{"compound": "cyclo[C(CH2CH3)(O)CCHCHCH]* → cyclo[C(CH2CH3)(O)CCCHCH]* + H* on Ru(10-15)", "method": "rev-vdW-DF2", "remark": "this method missed its lab check", "ETS − EIS, with the adsorbed reactant as initial state [eV]": 0.47}